Simulation summary

When Al at the Hf position neighboring Zr at the Hf position in o-hafnium dioxide (space group Pca2₁) is calculated with HSE06 (remark: the host may rearrange around Al_Hf–Zr_Hf(+2); the host may rearrange around Al_Hf(+1)), the binding energy E_b (positive = bound) for Fermi level at the host's own trapped hole's level is 0.07 eV.